Formula  Space group  Theory  Computed smallest direct gap [eV]
MgGa₂SiN₄  No. 25  HSE06  2.947